First-principles data

* HgBa₂CoO₄ (No. 123): DFT-PBEsol unit-cell edge length a 3.759 Å, lattice parameter c 9.914 Å, density 7.089 g/cm^3, average nearest-neighbour interatomic distance 2.149 Å, average distance d_avg from Co to the 4 nearest atoms 1.880 Å
* GeSi₉ (No. 8): optB86b-vdW (remark: doubtful: the k-points may have missed a band edge, or a crossing of bands) calculated widest DOS gap near the Fermi level E_F 0.688 eV, calculated occupied-unoccupied gap 0.688 eV
* HfZr₂TiSe₈ (No. 10), two-dimensional crystal, layer count 2: optB88-vdW ionisation energy 5.65 eV
* D024 HfPd₃ (No. 194), (0001) surface, 20.9 Å thick film: DFT-r2SCAN electronic density of states near the Fermi level (within about 0.2 eV) 0.139 states/eV per atom
* Al₃BN₄ (No. 111), neutral Al monovacancy (site 2 of 2), +2.4% biaxial strain in the (001) plane, 32-atom supercell: DFT-PBEsol mean outward relaxation of the nearest neighbours around the defect 0.190 Å, maximum change in position of a host atom 0.209 Å
* hexagonal Na₃P (No. 194), Ge substitutional on P, substituted fraction x = 1/6: DFT-PBE calculated occupied-unoccupied gap 0.000 eV
* MgGeN₂ (No. 166), C substitutional on N, substituted fraction x = 1/14: PBE+D3(BJ) total magnetic moment per cell 1 Bohr magnetons, largest local spin magnetic moment μ_spin 0.219 Bohr magnetons
* HfO₂, (100) surface slab, thickness ≈ 10 Å, Se substituted for the outermost O: DFT-r2SCAN calculated minimum vertical band gap 1.241 eV
* Li₃Sb (No. 221), neutral Li monovacancy (site 2 of 2), 32 atoms per supercell: DFT-r2SCAN electronic density of states near the Fermi level (within about 0.4 eV) 0.377 states/eV per atom
* eta-Zr₄Ru₂N, neutral Ru self-interstitial, 28 atoms per supercell: DFT-r2SCAN maximum change in position of a host atom 0.984 Å
* MgZnO₂ (No. 31), (100) surface, 8.3 Å thick film: PBE+D3 ionisation energy 5.84 eV
* B₂NP (No. 160), neutral P monovacancy, 52-atom cell, μ_i = μ_i(pure element): SevenNet-l3i5 (machine-learned potential) (remark: doubtful: it relaxed to a cell whose proportions differ from the given one's by over 8%) defect formation energy -0.05 eV
* TaSi₂ (No. 70), (001) surface, 13.0 Å thick film: DFT (LDA) (remark: doubtful: it includes the strain energy of another functional's geometry) surface energy σ 2.62 J/m^2
* MgAu₂Al (No. 194), neutral Mg self-interstitial, 32-atom cell, μ_i = μ_i(pure element): PET-OMAD-S (machine-learned potential) defect formation energy 0.33 eV
* CoNiSi4 (P4/mmm), neutral Si interstitial, under -1% of biaxial strain in the (001) plane, 24-atom cell: DFT-PBEsol electronic density of states near the Fermi level (within about 0.4 eV) 0.220 states/eV per atom
* InB₃N₄ (No. 6): HSE06@PBE calculated bandgap 1.30 eV